Calculated properties

DFT-PBEsol gives monoclinic Al3Hg3Sb3SO2 (space group Cm) (remark: without LO-TO splitting) a highest-frequency Γ mode without LO–TO splitting of 780 1/cm. DFT-HSE06 predicts that tetragonal Cu2CaSiS4 (space group I-42m) (+1.6% uniaxial strain along [100], other dimensions held) has a computed Eg (direct) of 3.218 eV, an energy difference ΔE with respect to the unstrained lattice of 1.671 meV atom⁻¹ and an applied uniaxial stress (σ > 0 for tension) of 1.654 GPa. OFR2 gives monoclinic NbTaSnO6 (space group Cm) a mean atomic volume of 14.4 A^3/atom. HISS gives Y6Zn3AlGa2 (space group Immm) a N(E) within ~0.4 eV of EF of 0.452 states/eV per atom. SCAN0 predicts that rhombohedral W2SrBa2O9 (space group R-3m) (+3.38% shear strain between [1-100] and [0001]) has a computed Eg (direct) of 5.134 eV. PET-OMAD-S (machine-learned potential) predicts that Hf3SnO8 (space group P-43m) (remark: without LO-TO splitting) has a highest-frequency Γ mode without LO–TO splitting of 710 1/cm. OFR2 gives SrPd2As2 (space group I4/mmm) a formation energy per atom of -0.80 eV per atom. SevenNet-0 (machine-learned potential) gives tetragonal SnTl2Te (space group I-42d) (on the lattice of In2SnTe) (remark: without LO-TO splitting) a highest-frequency Γ mode without LO–TO splitting of 144 1/cm. MS-B86bl gives hexagonal InHf2N (space group P63/mmc) (+3% biaxial strain in the (11-20) plane) a mean atomic volume of 17.3 A^3/atom. PET-OMat-S (machine-learned potential) predicts that tetragonal Al3Ni4Hf (space group P4/mmm) has a mean atomic volume of 13.1 A^3/atom. HSEsol predicts that triclinic PtBaSe6 (space group P-1) has a computed band gap Eg of 1.13 eV. MGGAC gives orthorhombic RbCsSe2 (space group Pmc21) (on the lattice of CsRbTe2) a computed Eg (direct) of 2.299 eV.